compound; system; theory; remark; initial-state ΔBE(In 1s) vs. the In mean in the defect-free film [eV]; In 1s binding energy shift in the initial-state approximation, relative to the same atom without the defect [eV]
InGaZnO4 in the amorphous phase; "In atom (bonded to 6 O; 3.77 Å from the defect) at an O vacancy holding one H (charge +1; as H on metal; the missing O was bonded to 3 In and 1 Zn; nearest metals Zn at 1.8 Å, In at 2.2 Å, In at 2.3 Å, In at 2.5 Å and Zn at 3.0 Å)"; r2SCAN meta-GGA; "not checked against measurements; a learned potential made the glass; without the cell's charged background, about 0.2 eV higher per unit of positive charge; with the core hole its sign may differ"; 0.01; 0.05